AuZn2Pd (space group P4/mmm) by PBEsol → density 12.41 g/cm³, mean distance to the nearest neighbour 2.640 Å, lattice constant a 3.076 Å, lattice constant c 6.140 Å, mean distance from the Pd site to its 8 nearest neighbours 2.617 Å
MnNi3Al2 (space group P4/mmm, #123) by PBEsol → density 6.708 g/cm³, mean distance to the nearest neighbour 2.476 Å, lattice constant a 2.867 Å, lattice constant c 8.584 Å, mean distance from the Ni site to its first shell of neighbours 2.609 Å